{"formula": "gas-phase reaction HfI4 + Si(OCH3)(OSiH3)3 → Hf(OSi(OSiH3)3)I3 + CH3I", "case": "second reactant: a molecular model of a methoxy group; surface modeled: silica", "xc": "ωB97X-D3(BJ)", "length of the newly formed Hf–O bond in the first product [Å]": 1.90, "Hf-O Mayer BO (bond formed, product 1)": 1.13, "Hirshfeld stockholder charge on the first product's hafnium atom [e]": 0.54, "d(C–I) of the new bond in the second product [Å]": 2.12, "Mayer bond order of the second product's new carbon–iodine bond": 1.05, "charge on the carbon centre in the second product by Hirshfeld partitioning [e]": -0.12}
{"formula": "reactant complex of the gas-phase ligand exchange SiH3N(CH3)2 + Zn(C2H5)2 → SiH3CH2CH3 + Zn(N(CH3)2)(C2H5)", "case": "multiplicity = 1", "xc": "ωB97M-V//ωB97X-D3(BJ)", "remark": "not checked against measurements", "H_rel (298 K, separated reactants as zero) [kJ mol⁻¹]": -31.7}
{"formula": "Si(001)-(2×1), bare except at the reaction site", "case": "reaction Cl* + H* → HCl(g) (recombinative desorption) at the two atoms of one dimer (Ge-Cl and Ge-H), periodic surface cell, 2.36 nm²", "xc": "rev-vdW-DF2//r2SCAN+rVV10", "remark": "r2SCAN+rVV10 missed its lab check on barriers", "activation energy [eV]": 1.43, "ΔE‡_rev (adsorbed products) [eV]": 0.07, "overall reaction barrier, maximum energy rise from any state to a subsequent state, including product desorption [eV]": 1.66}
{"formula": "Si(001)-(2×1):H with one As atom in the nearest like top-layer position not directly bonded to the reaction site, which is itself not part of the H coverage", "case": "reaction Si2H6(g) → SiH3* + SiH3* (dissociative adsorption) at the two atoms of one dimer (bare Si and bare Si), H-free As, 2.36 nm² cell", "xc": "RPBE//r2SCAN+rVV10", "remark": "not checked against measurements", "pre-reaction adsorption energy, negative when bound [eV]": 0.12, "E_rxn (product vs. separated reactants) [eV]": -1.90}
{"formula": "reaction MoCp2* + O* → Mo(cyclo[CCHCHCHCH])(Cp)* + OH* on Mo(111)", "xc": "harmonic transition-state theory on rev-vdW-DF2", "remark": "this method missed its lab check on barriers", "log10(kf/s⁻¹) at 200 °C, per site at unit coverages": 2.7, "log10(kf/s⁻¹) at 300 °C, per site at unit coverages": 4.6, "log10(kf/s⁻¹) at 400 °C, per site at unit coverages": 5.9}
{"formula": "hydrogenated amorphous silicon nitride (a-SiN:H, 20 at.% H, Si44N62H26 supercell)", "case": "one HF molecule, static, min.-energy site, 1 cell, d(center–nearest atom) = 1.92 Å in pristine glass, min. contact d(H···N) = 1.45 Å", "xc": "r2SCAN+rVV10", "remark": "the glass is a bond-switching model; for the intact gas, which may also react with the glass", "highest harmonic vibrational wavenumber of the guest in the rigid glass [cm-1]": 1880, "ω_harm of the guest (2nd highest mode, fixed host) [cm-1]": 1160, "3rd highest harmonic frequency of the guest (host atoms fixed) [cm-1]": 1140, "4th largest harmonic wavenumber of the guest species with the host immobilized [cm-1]": 330, "5th largest harmonic wavenumber of the guest species with the host immobilized [cm-1]": 150, "6th largest harmonic wavenumber of the guest species with the host immobilized [cm-1]": 120}
{"formula": "ClF3/O-terminated TiN(111), the O filling every site of the would-be next N layer", "case": "adsorbed without dissociation, 1.08/nm²", "xc": "r2SCAN+rVV10", "remark": "an idealized termination; at best metastable, as a reacted form is lower in r2SCAN+rVV10", "total Bader charge summed over the adsorbate atoms, net of nuclear charge [e]": -0.07, "adsorbate-induced work function change [eV]": 0.49}
{"formula": "diamond cubic Si", "sg": "Fd-3m", "case": "B on Si's site next to interstitial Fe, charge 0, spin 3/2, about C3v symmetry", "xc": "PBEsol on HSE06 geometries", "N↑ − N↓ summed over all B atoms [electrons]": 0.07, "N↑ − N↓ summed over all Fe atoms [electrons]": 2.14, "N↑ − N↓ summed over all Si atoms [electrons]": 0.79}
{"formula": "interstitial N2 molecule in amorphous In-Ga-Zn oxide (In:Ga:Zn = 4:2:3)", "case": "at a site beside a void where it rests at charge 0 as an N2 molecule, with N bonded to Zn at 2.23 Å, and N bonded to Zn at 2.36 Å, Fermi level at the conduction band minimum, against N2 gas", "xc": "HISS", "remark": "a learned potential made the glass; not checked against measurements; without dispersion; one site in one model", "defect formation energy, q = 0 [eV]": 1.66}
{"formula": "wurtzite ZnO", "sg": "P63mc", "case": "Pb on Zn's site", "xc": "DD-RSH-CAM", "remark": "a further charge may be stable", "highest stable defect charge state [e]": 2, "lowest thermodynamically stable charge state [e]": 0.00}
{"formula": "CH3CH2CHC* decomposition to CH3CHCHC* + H* on the Si termination of C49-TiSi2(021) in the a < c < b cell setting", "xc": "rev-vdW-DF2", "remark": "this method missed its lab check", "transition-state energy relative to the adsorbed reactant [eV]": 0.86}
{"formula": "hexagonal Sr-Pd compound SrPd5", "sg": "P6/mmm", "xc": "PBEsol + Boltzmann transport", "remark": "the same calculation in r2SCAN missed its lab check", "phonon-limited electrical resistivity along a at 373 K [uOhm cm]": 25.4, "electron-phonon resistivity at 373 K along [001] [uOhm cm]": 19.1, "directionally averaged electron-phonon resistivity at 373 K [uOhm cm]": 22.9}
{"formula": "amorphous indium zinc oxide with an atomic In:Zn ratio of 1:3", "case": "Zn atom (bonded to 4 O at 1.92 to 1.99 Å), pristine, quenched model 3", "xc": "HSE06 on r2SCAN geometries", "remark": "such values missed their lab check; a learned potential made the glass", "QCC C_Q for Zn-67 [MHz]": -15.7}
{"formula": "amorphous SiO2 with 4.1 Si-CH3 per nm²", "case": "Si atom (in a molecule with no bond to the surface; bonded to 3 O and C) of intact adsorbed SiPh(OMe)3, coverage 0.69 per nm²", "xc": "r2SCAN ΔSCF on r2SCAN+rVV10 geometries", "remark": "its lab check passed, but had no case like this; one small patch, and a learned potential made the glass", "Si 2p3/2 XPS peak position on a binding-energy scale zeroed at the adsorbate-free surface's vacuum level and calibrated with one measured line [eV]": 106.43, "silicon 2p3/2 core-electron binding energy shift (ΔCEBE) from the same level in the substrate [eV]": -1.66, "initial-state contribution to the Si 2p3/2 core-level shift relative to the substrate peak [eV]": -1.50, "core-hole screening contribution to the Si 2p3/2 BE shift relative to the substrate signal [eV]": -0.16}
{"formula": "the reaction CNC(CH3)NC* + O* → CNC(CH2)NC* + OH* on Ru(0001)", "xc": "r2SCAN+rVV10//rev-vdW-DF2", "remark": "the same calculation in rev-vdW-DF2 missed its lab check", "activation energy relative to the separately adsorbed reactants [eV]": 1.42}
{"formula": "amorphous oxide with a metal composition of In:Ga:Zn = 1:3:2", "case": "Ga atom (bonded to 4 O; 3.66 Å from the defect) at an O vacancy holding one H (charge -1; as H on metal; the missing O was bonded to 1 Ga and 3 Zn; nearest metals Ga at 1.6 Å, Zn at 1.6 Å, Ga at 2.0 Å, Ga at 3.2 Å and Ga at 3.3 Å)", "xc": "r2SCAN", "remark": "not checked against measurements; a learned potential made the glass; it may ionize in a larger cell; metals trap two of the electrons, and in HSE06 such forms are almost never as stable as charge +1; without the cell's charged background, about 0.2 eV higher per unit of positive charge; with the core hole its sign may differ", "initial-state Ga 1s core-level binding energy shift relative to the Ga average in the defect-free film [eV]": 0.33, "initial-state Ga 1s core-level binding energy shift relative to the same atom in the defect-free structure [eV]": 0.10}